Crystal & Space group & System & Method & Remark & Result \\
\hline
Hf$_7$TaC$_6$N$_2$ & Cm & neutral $\mathrm{Va_{Hf}}$ defect (site 7 of 7), 48-site supercell, all Δμ = 0 relative to the elemental phases & hybrid DFT (HSE06) & doubtful: it includes the strain energy of another functional's geometry & defect formation energy 7.63 eV \\
FeCo$_2$Ni(110) slab & P4mm & slab thickness = 5.2 Å & hybrid DFT (HSE06) & - & electronic density of states near the Fermi level (within about 0.2 eV) 0.299 states/eV per atom; spin polarization ratio near the Fermi energy -21.45 %; maximum local spin moment 3.379 μ_B \\
HfTi$_2$VSe$_8$ & - & $\mathrm{P_{Se}}$ defect (next to 1 Hf and 2 Ti) in a sheet, 1 in every 16 substituted & DFT (r2SCAN) & - & electronic density of states near the Fermi level (within about 0.4 eV) 0.306 states/eV per atom; spin polarization ratio near the Fermi energy 51.69 %; total spin moment m$_s$ of the cell 1.779 μ_B; maximum local spin moment 1.266 μ_B \\
BaSr2RhO5 & Immm & (100) surface, 3.8 Å film & DFT (r2SCAN) & - & EA 2.47 eV \\
CuAl2-type AgIn$_2$ & - & $\mathrm{Na_{In}}$ defect, 1 in every 16 substituted & HSEsol & - & electronic density of states near the Fermi level (within about 0.4 eV) 0.341 states/eV per atom \\
ordered HfSe$_{1.5}$Te$_{0.5}$ & Pm & neutral $\mathrm{Se_{Te}}$ defect, simulation box of 24 atoms & HISS+SOC & - & theoretical largest gap near E$_F$ 0.812 eV; theoretical HOMO-LUMO energy gap ΔE$_{HL}$ 0.812 eV \\
AgCu$_2$PS$_4$ & Pmn2$_1$ & $\mathrm{Sn_{S}}$ defect (site 1 of 3), 1 in every 16 substituted & DFT (r2SCAN) & - & length of lattice vector a 7.575 angstrom; b 6.413 angstrom; c 6.249 angstrom; avg. dopant–NN distance (4 neighbors) 2.611 angstrom; atomic volume change ΔΩ/Ω$_0$ 2.749 % \\
CaGa2Al & Pnma & (001) surface, 5.6 Å film & HISS & - & electron work function 3.76 eV \\
chromium gallium carbide MAX phase & - & $\mathrm{Pb_{Ga}}$ defect, 1 in every 8 substituted & mBEEF & doubtful: it includes the strain energy of another functional's geometry & energy of substitution 0.22 eV \\
Ag$_2$AuNTe$_4$ & P-42$_1$m & - & DFT-LDA & - & electronic density of states near the Fermi level (within about 0.4 eV) 0.470 states/eV per atom \\
beta-arsenic(III) telluride & - & $\mathrm{Bi_{As}}$ defect, 1 in every 14 substituted & mBEEF & doubtful: it includes the strain energy of another functional's geometry & energy of substitution -0.34 eV \\
Hf$_4$Co$_7$Ge$_6$ & Im-3m & $\mathrm{Ti_{Hf}}$ defect, 1 in every 8 substituted & vdW-DF-cx & - & electronic density of states near the Fermi level (within about 0.4 eV) 0.558 states/eV per atom \\
LaRuFeP$_2$ & I-4m2 & - & DFT (r2SCAN) & - & length of lattice vector a 3.913 angstrom; c 11.03 angstrom; mass per unit volume 7.034 g/cc; mean NN distance 2.449 angstrom; smallest interatomic separation 2.258 angstrom \\
yttrium disulfide(010) slab & C2/m & slab thickness = 4.3 Å & hybrid DFT (HSE06) & - & EA 2.97 eV \\
Ta2W3S8Se2 & Cm & - & r2SCAN+D3(BJ) & - & average spacing between adjacent layers 6.208 angstrom \\
ordered Sr$_2$Hf$_{0.5}$Ti$_{0.5}$O$_4$ & Cmmm & - & CAM-B3LYP & doubtful: it includes the strain energy of another functional's geometry & formation energy referenced to the I4/mmm phases of Sr$_2$TiO$_4$ and Sr$_2$HfO$_4$ 3.392 meV/atom \\
Zr$_2$AuGe$_2$(100) slab & P4/mbm & slab thickness = 6.8 Å & DFT (r2SCAN) & - & electronic density of states near the Fermi level (within about 0.2 eV) 0.738 states/eV per atom \\
ordered Hf$_{0.5}$Zr$_{0.5}$Cl$_2$Br$_2$ & P2 & - & HSE06+D3(BJ) & - & formation energy referenced to the P2/c phases of HfCl$_2$Br$_2$ and ZrCl$_2$Br$_2$ -0.117 meV/atom \\
Li$_2$RaGeTe$_2$Se$_2$ & Fmm2 & - & DFT (r2SCAN) & - & electron effective mass 0.39 m0 \\
LiCrCoIO$_6$ & R3 & - & TASK & - & net magnetization 0.67 Bohr magnetons per atom \\
Ta$_5$Si$_3$N & P6$_3$/mcm & - & GAM & - & electronic density of states near the Fermi level (within about 0.4 eV) 0.365 states/eV per atom \\
LaAu$_2$Ag$_2$(100) slab & I4/mmm & slab thickness = 10.0 Å & hybrid DFT (HSE06) & - & electron work function 3.48 eV \\
MgHOF & Pnma & $\mathrm{P_{O}}$ defect, 1 in every 8 substituted & DFT (r2SCAN) & doubtful: two programs disagree under PBEsol & maximum local spin moment 0.381 μ_B \\
Pd$_2$Au$_4$In$_3$(001) slab & C2/c & slab thickness = 5.1 Å & hybrid DFT (HSE06) & doubtful & electronic density of states near the Fermi level (within about 0.2 eV) 0.421 states/eV per atom \\
Ba4Ag2Ga & R-3m & Pb substituting for Ag, 1 in 8 & MACE-MPA-0 (machine-learned potential) & - & energy of substitution -0.59 eV \\
famatinite Cu$_3$SbS$_4$ & - & - & rev-vdW-DF2 & - & electronic density of states near the Fermi level (within about 0.4 eV) 0.296 states/eV per atom \\
K$_2$LiAgSe$_2$ & P-4m2 & - & DFT (PBEsol) & - & G$_{VRH}$ 15.63 GPa; aggregate Young's modulus Y (VRH) 39.78 GPa; formation energy referenced to the P4/nmm phases of KAgSe and KLiSe -11.04 meV/atom; Voigt-Reuss-Hill Poisson ratio ν$_{VRH}$ 0.273; isotropic aggregate V$_P$ 3.563 km/s; polycrystalline transverse sound velocity 1.991 km/s \\
CaNi$_4$Sb$_2$(100) slab & P4$_2$/mnm & slab thickness = 11.3 Å & hybrid DFT (HSE06) & doubtful: it includes the strain energy of another functional's geometry & surface formation energy 0.83 J m⁻² \\
BaRh$_2$Zn$_2$(100) slab & I4/mmm & slab thickness = 9.0 Å & DFT (r2SCAN) & - & surface formation energy 1.09 J m⁻² \\
In2Al4PAs5 & Cm & - & vdW-DF-C09 & - & theoretical largest gap near E$_F$ 1.264 eV; theoretical HOMO-LUMO energy gap ΔE$_{HL}$ 1.264 eV \\
NaBS2 & R-3c & As substituting for S (2-fold site), 1 in 24 & DFT-LDA & - & total spin moment m$_s$ of the cell 1 μ_B; maximum local spin moment 0.667 μ_B \\
PbCd$_5$S$_6$ & Pm & $\mathrm{As_{S}}$ defect (site 1 of 6), 1 in every 12 substituted & DFT-LDA & - & theoretical largest gap near E$_F$ 0.728 eV; theoretical HOMO-LUMO energy gap ΔE$_{HL}$ 0.000 eV \\